First-principles data

Compound & Space group & Case & Method & Remark & Result \\
\hline
ScIn2GaN4 & C2/m & +3% biaxial strain in the (010) plane & DFT (r2SCAN) & - & atomic volume 12.1 Å3/atom \\
weberite-type La3TaO7 & - & -2% strain applied along the [010] axis & DFT (PBEsol) & - & wavenumber of the lowest-lying optical phonon at the Brillouin zone centre (negative if imaginary) 43.71 1/cm; mean high-frequency relative permittivity 4.949; long-wavelength refractive index n∞ averaged over polarisation directions 2.225 \\
Y3Ru2Cu & P4/mmm & - & PET-OMat-S (machine-learned potential) & - & elastic stiffness constant C44 31.94 GPa; Poisson's ratio (Voigt–Reuss–Hill average) 0.326; aggregate compressional wave velocity VP 4.352 km s⁻¹; transverse wave speed cT in a polycrystalline solid 2.209 km s⁻¹; Debye temperature from elastic constants 270.7 K \\
Mg4IrCu & I422 & at 10 GPa & hybrid DFT (HSE06) & without LO-TO splitting & top zone-centre optical mode 352 1/cm \\
Au4Se4Br3F & P1 & - & PET-MAD-S 1.6 (machine-learned potential) & - & atomic volume 28.8 Å3/atom \\
AgCuSn2 & P4/mmm & - & PET-MAD-S 1.6 (machine-learned potential) & - & formation energy 0.21 eV/atom \\
Ba3In4O9 & R3 & - & DFT (r2SCAN) & - & εs 22.5 \\
HfTiN2 & Pmmn & - & PET-OMat-S (machine-learned potential) & - & wavenumber of the lowest-lying optical phonon at the Brillouin zone centre (negative if imaginary) 120.0 1/cm \\
ZrRuNiGa & F-43m & - & DFT (PBEsol) & - & wavenumber of the lowest-lying optical phonon at the Brillouin zone centre (negative if imaginary) 163.8 1/cm \\
Au3Ag4 & Immm & +2.4% strain applied along the [010] axis & HSEsol & - & DOS near EF (about ±0.2 eV) 0.205 states/eV per atom; E_strain 1.868 meV/atom; applied uniaxial stress (σ > 0 for tension) 1.505 GPa \\
In3Al2N4Sb & Imm2 & - & DFT (PBEsol) & - & DOS near EF (about ±0.2 eV) 0.191 states/eV per atom \\
BaSrPd2Ge6 & Amm2 & - & SevenNet-l3i5 (machine-learned potential) & - & B0 62 GPa \\